DFT results

Within ωB97X-D3(BJ), Ga(CH₃O)₂F + CH₃OH → Ga(CH₃O)₃ + HF (gas-phase protonolysis) is found to have a newly formed Ga–O bond distance in product 1 of 1.77 angstrom, a MBO(Ga–O) for the new bond in the first product of 1.11, a Hirshfeld partial charge on the Ga atom of the first product of 0.69 e, a distance between the newly bonded H and F atoms in the second product of 0.93 angstrom and a Mayer's bond order for the new hydrogen-fluorine bond in the second-listed product of 0.97.